Computed values

WC run on Cd3STe2 in P3m1, (11-20)-oriented surface, 11.1 Å thin film finished: calculated lowest direct band-gap energy E_dir = 1.311 eV
HSE06 run on RbLiBr2 in Immm, (100) surface, 8.5 Å film finished: calculated lowest direct band-gap energy E_dir = 5.082 eV
HSE12+SOC run on NbAsO5 in P4/n finished: calculated lowest direct band-gap energy E_dir = 5.898 eV
HSEsol+SOC run on LaAsP in P21/c, (001)-oriented surface, 10.1 Å thin film finished: calculated lowest direct band-gap energy E_dir = 0.952 eV